Simulation summary

formula, space group, case, theory, largest on-site spin moment [μ_B]
indium arsenate, Cmcm, "neutral v_In, 36 atoms per supercell", r²SCAN, 0.697